DFT results

Task: estimate the PBE result for Li2LaSb [Fm-3m].
Answer: crystallographic density Dx 5.39 g/cm^3, signed distance to the hull of all other phases (positive above) 150 meV/atom, cohesive energy 3.06 eV/atom and Fermi-level density of states 0.48 per eV per atom

Q: What does r2SCAN give for Heusler ScCu2Ga?
A: The crystallographic density Dx is 6.97 g/cm^3, the signed distance to the hull of all other phases (positive above) is 21 meV/atom, the cohesive energy is 4.06 eV/atom and the Fermi-level density of states is 0.32 per eV per atom.

Task: estimate the r2SCAN+rVV10 result for KSbO2 [Pbcm].
Answer: crystallographic density Dx 4.04 g/cm^3, signed distance to the hull of all other phases (positive above) 24 meV/atom and cohesive energy 4.03 eV/atom

Q: What does r2SCAN give for ZnGa2SiN4 [Pmn21]?
A: The crystallographic density Dx is 5.55 g/cm^3, the signed distance to the hull of all other phases (positive above) is 1 meV/atom and the cohesive energy is 4.68 eV/atom.